Simulation summary

formula & system & method & result \\
\hline
bixbyite In2O3 & Ni at the In position, indium site of S6 point symmetry, defect with charge +1 e & PBEsol & distance from Ni to O (the 6 nearest O) 1.94 Å; stretching force constant between Ni and O (the 6 nearest O) 4.3 eV/Å² \\
sapphire (Al2O3) & interstitial Ni atom, net charge: +2, number of unpaired electrons: 2 & PBEsol & distance from Ni to O (the 6 nearest O) 1.98 Å; stretching force constant between Ni and O (the 6 nearest O) 7.4 eV/Å²; distance from Ni to Al (the 2 nearest Al) 2.23 Å; stretching force constant between Ni and Al (the 2 nearest Al) 9.3 eV/Å² \\